DFT results

| crystal | space group | case | theory | remark | result |
|---|---|---|---|---|---|
| InGaZnO4 | P2/m | Cr on Ga's site, Ga and Zn ordered in rows, charge +2, spin 1/2, about Cs symmetry, nucleus: Cr with 5 O at 1.63 to 2.15 Å, part of the defect and with the most spin | DD-PBE0 on HSE06 geometries | not checked against measurements | quadrupole coupling eQVzz/h of ⁵³Cr -30.7 MHz |
| hydroxylated bixbyite In2O3(111), with 3.4 bridging OH per nm² | - | surface In atom (bonded to 5 O, and to O of the adsorbate; 1.7 Å below the adsorbate-free surface's top heavy atom; one of 3 alike) beside the adsorbed product of the step OH* + MeSO3H → O3SMe* + H2O, coverage 0.56 per nm² | HSE06 ΔSCF on r2SCAN+rVV10 geometries | its lab check passed, but had no case like this; the product may have lower forms | core-level In 3d5/2 binding-energy shift (relative to the substrate's own line) 0.38 eV |
| gaseous BH2(NMe3) | - | name: dihydrido(trimethylamine)boron | ωB97M-V without VV10//ωB97X-D3(BJ) | - | dipole moment 5.29 D |
| H2S on a GaN(10-10) slab terminated by one NH2 per top Ga atom and one H per top N atom | - | coverage 1.01 × 10¹⁴ cm⁻², molecular state | r2SCAN+rVV10 | not checked against measurements | adsorption energy (negative if bound) -0.41 eV |